Computed values

Within r2SCAN+rVV10, LaRuSi in P4/nmm is found to have a B0 of 77 GPa.